the electron-induced ion-pair dissociation of gaseous AlCl3(CO) into CO⁺ and AlCl3⁻ was studied in ωB97M-V//ωB97X-D3(BJ) (remark: not checked against measurements), where its thermodynamic threshold energy at 0 K equals 13.43 eV. the gas-phase dissociative electron attachment e⁻ + AlCl(NEt2) → AlCl + NEt2⁻ was studied in B2GP-PLYP-D3(BJ)//ωB97X-D3(BJ) (remark: not checked against measurements), where its thermodynamic threshold energy at 0 K equals 1.25 eV. a free-standing (001) slab of antipolar orthorhombic (Pbca) HfO<sub>2</sub> with 6 cation layers (indexed on a 10.0 × 5.2 × 5.0 Å cell, at -1.5% biaxial strain, bare) was studied in one-shot HSE06 on r²SCAN+rVV10 orbitals and geometries (remark: not checked against measurements), where its surface formation energy (mean of both faces, relative to the equally strained crystal) equals 1.80 J m-2, its energy above the unstrained bulk P21/c phase equals 555.6 meV per cation and its energy of the bulk counterpart under the same strain above the strain-free bulk P21/c phase equals 82.6 meV per cation. The Mg–vacancy pair moving on the La sublattice in hexagonal lanthanum oxide (path: the lowest for long-range travel within one plane, charge -4) was studied in DD-r²SCAN (remark: the pair may not be bound; a rival form or path lies close; not checked against measurements), where its migration volume ΔV<sub>m</sub> = ∂E<sub>m</sub>/∂P equals 4.8 Å3, its ∂E<sub>m</sub>/∂ε<sub>biax</sub> in the (001) plane, tensile strain positive equals 122 meV/%, its lower limit over orientations of the slope of hopping barrier versus tensile strain, uniaxial loading along [100] equals -11 meV/% and its maximum strain derivative of the migration barrier over orientations, uniaxial stress along [100] (tensile strain positive) equals 57 meV/%.